First-principles data

GW (G0W0 from PBE) run on ordered Sr0.5Ca0.5F2 (space group R-3m), -1.5% biaxial strain in the (0001) plane finished: theoretical smallest valence-to-conduction band gap at the same k-point = 10.57 eV
MEAM (force field) run on MnFe3Ni12 (space group P4/mmm), +1.6% biaxial strain in the (001) plane, other dimensions held finished: strain-induced change in total energy = 7.002 meV atom⁻¹, mean biaxial stress (tension positive) = 5.993 GPa